First-principles data

According to PBEsol, Cl at the Σ5 (001) twist grain boundary in bcc Mo (one solute atom per 0.99 nm²) (remark: only its sign in r2SCAN was checked against measurements) has a free-surface minus interface segregation energy per solute atom (Rice-Wang, negative = embrittling), with the most stable site on either fracture surface of -3.95 eV.

According to RPBE, Cl at the Σ9 symmetric tilt grain boundary with [1-10] tilt axis and (221) habit plane in fcc Cu (0.77 nm² per solute atom) (remark: only its sign in r2SCAN was checked against measurements) has a ΔW_sep per solute atom (Rice-Wang), as-cleaved solute site, negative for embrittlement of -2.69 eV.

According to PBEsol, hcp-Ru STGB (11-21)[1-100] with P solute (0.84 nm² per solute atom) (remark: only its sign in r2SCAN was checked against measurements) has a free-surface minus interface segregation energy per solute atom (Rice-Wang, negative = embrittling), with the most stable site on either fracture surface of -2.19 eV.